| crystal | symmetry | case | method | remark | total spin magnetic moment of the cell [Bohr magnetons] | maximum local spin moment [Bohr magnetons] |
|---|---|---|---|---|---|---|
| YSc2N3 | C2/m | neutral Y vacancy, 24-atom cell | GGA-PBE | doubtful: the moment doesn't fit the electron count, so bands are partly filled on this k-mesh | 1.54 | 0.315 |
| ordered In0.2Al0.8N | #166 | point defect Va_Al^{0} (site 2 of 2), 40-atom supercell | r²SCAN | - | 2.999 | 0.287 |
| rutile MgF2 | #136 | point defect Va_F^{0}, biaxially strained by +1.5% in the (001) plane, cell of 24 atoms | GGA-PBE | - | 1 | 0.040 |
| Sr3HfTi2O9 | #164 | point defect Bi_Ti, sublattice concentration 1/4 | r²SCAN | - | 1 | 0.218 |